Calculated properties

bare Cu(100), C atom (bonded to O and 2 C, and to Cu of the surface; one of 2 alike) of intact adsorbed acetylacetone (enol), coverage 0.99 per nm²
functional: r²SCAN on r²SCAN+rVV10 geometries
Bader effective charge of carbon in the ground state: 0.35 e
Bader charge on core-ionised C, counting the hole's positive charge: -0.61 e
Bader electron gain ΔN of the adsorbate in response to core ionization (overestimates the transferred charge): 0.94
initial-state ΔBE(C 1s) range across like atoms (max − min): 0.21 eV

bare monoclinic HfO2(-111), C atom (in C2H5; bonded to 2 H and C, and to Hf of the surface) of the adsorbed product of the step GaEt3 → GaEt2* + Et*, coverage 0.76 per nm²
functional: r²SCAN on r²SCAN+rVV10 geometries
remark: the product may have lower forms
Bader effective charge of carbon in the ground state: -0.36 e
Bader charge on core-ionised C, counting the hole's positive charge: -1.15 e
Bader electron gain ΔN of the adsorbate in response to core ionization (overestimates the transferred charge): 0.29

hydroxyl-covered (0001) face of alpha-Al2O3 bearing 15.3 bridged OH groups per square nanometre, C atom (in a molecule with no bond to the surface; bonded to 3 C and Ru; one of 3 alike) of intact adsorbed (2,4-dimethylpentadienyl)(ethylcyclopentadienyl)ruthenium, areal coverage of 0.73 per square nanometer
functional: r²SCAN on r²SCAN+rVV10 geometries
Bader effective charge of carbon in the ground state: -0.06 e
Bader charge on core-ionised C, counting the hole's positive charge: -1.18 e
Bader electron gain ΔN of the adsorbate in response to core ionization (overestimates the transferred charge): 0.06
initial-state ΔBE(C 1s) range across like atoms (max − min): 0.25 eV

bare, unpassivated (10-10) AlN, C atom (in C2H6N; bonded to 2 H and N, and to N of the surface) of reacted Sn(NMe2)4 (split into C4H12N2Sn (on Al and N), C2H6N (on Al and N) and C2H6N (on Al)), areal coverage of 0.59 per square nanometer
functional: r²SCAN on r²SCAN+rVV10 geometries
remark: other products may be lower
Bader effective charge of carbon in the ground state: 0.55 e
Bader charge on core-ionised C, counting the hole's positive charge: -0.48 e
Bader electron gain ΔN of the adsorbate in response to core ionization (overestimates the transferred charge): 0.67

clean cubic TaN(100) in a distorted geometry, C atom (bonded to 2 H and 2 C; 3.0 Å above the adsorbate-free surface's top heavy atom) of intact adsorbed BuSH, areal coverage of 0.65 per square nanometer
functional: r²SCAN on r²SCAN+rVV10 geometries
remark: the thin slab distorts; the surface is metastable, as it has a lower form
Bader effective charge of carbon in the ground state: 0.01 e

bare (010)-oriented β-Ga2O3 surface, C atom (in C4H12NSi; bonded to 3 H and Si; one of 2 alike) of reacted SiMe2(NMe2)2 (split into C4H12NSi (on Ga and O) and C2H6N (on Ga)), areal coverage of 0.73 per square nanometer
functional: r²SCAN on r²SCAN+rVV10 geometries
remark: the surface is metastable, as it has a lower form; other products may be lower
Bader effective charge of carbon in the ground state: -0.73 e
Bader charge on core-ionised C, counting the hole's positive charge: -1.42 e
Bader electron gain ΔN of the adsorbate in response to core ionization (overestimates the transferred charge): 0.15
initial-state ΔBE(C 1s) range across like atoms (max − min): 0.09 eV

α-cristobalite SiO2(101) surface with 4.9 OCH3 groups per nm², surface C atom (bonded to 2 H and O, and to O of the adsorbate; 0.1 Å below the adsorbate-free surface's top heavy atom) beside reacted O2 (turned into HO2 (with H from the slab, on C)), areal coverage of 0.61 per square nanometer
functional: r²SCAN on r²SCAN+rVV10 geometries
remark: other products may be lower
Bader effective charge of carbon in the ground state: 1.06 e
Bader charge on core-ionised C, counting the hole's positive charge: -0.02 e

wurtzite ZnO(10-10) fluorinated to 11.9 F/nm², C atom (in CH3; bonded to 3 H, and to Zn of the surface) of reacted GaMe3 (split into C2H6Ga (on F and O) and CH3 (on Zn)), areal coverage of 0.75 per square nanometer
functional: r²SCAN on r²SCAN+rVV10 geometries
remark: the surface is metastable, as it has a lower form; other products may be lower
Bader effective charge of carbon in the ground state: -0.31 e
Bader charge on core-ionised C, counting the hole's positive charge: -1.19 e
Bader electron gain ΔN of the adsorbate in response to core ionization (overestimates the transferred charge): 0.46

Ge(100)-p(2×2) (clean, buckled dimers), C atom (in C2H6N; bonded to 3 H and N; one of 2 alike) of the adsorbed product of the step Ta(NMe2)5 → Ta(NMe2)4* + NMe2*, areal coverage of 0.78 per square nanometer
functional: r²SCAN on r²SCAN+rVV10 geometries
remark: the product may have lower forms
Bader effective charge of carbon in the ground state: 0.34 e
Bader charge on core-ionised C, counting the hole's positive charge: -0.77 e
Bader electron gain ΔN of the adsorbate in response to core ionization (overestimates the transferred charge): 0.21

adsorbate-free Y2O3(111) in the bixbyite structure, C atom (in C2H5S; bonded to 2 H, C and S) of reacted EtSH (split into C2H5S (on Y) and H (on O)), areal coverage of 0.52 per square nanometer
functional: r²SCAN on r²SCAN+rVV10 geometries
remark: other products may be lower
Bader effective charge of carbon in the ground state: -0.02 e
Bader charge on core-ionised C, counting the hole's positive charge: -1.06 e
Bader electron gain ΔN of the adsorbate in response to core ionization (overestimates the transferred charge): 0.18

4H-carborundum, complex formed by boron substituting for carbon and beryllium substituting for silicon, 4H polytype, -1 charge state, at the C site with 4 Si neighbors at 1.89 Å and the Si site with 4 C neighbors at 1.89–1.90 Å
functional: r²SCAN
average Bader charge of 3 C atoms 2.3 Å from the defect center: -2.75 e
average Bader charge of 3 Si atoms 2.5 Å from the defect center: 2.60 e
average Bader charge of 2 Si atoms 3.2 Å from the defect center: 2.74 e
average Bader charge of 2 Si atoms 3.6 Å from the defect center: 2.73 e
average Bader charge of 2 Si atoms 3.8 Å from the defect center: 2.71 e
average Bader charge of 3 C atoms 4.0 Å from the defect center: -2.70 e

bare (0001)-oriented β-Si3N4 surface, C atom (in C8H12Pt; bonded to 3 C) of reacted Pt(MeCp)Me3 (split into C9H15Pt (on N and Si) and H (on N)), areal coverage of 0.67 per square nanometer
functional: r²SCAN on r²SCAN+rVV10 geometries
remark: the surface is metastable, as it has a lower form; other products may be lower
Bader effective charge of carbon in the ground state: -0.03 e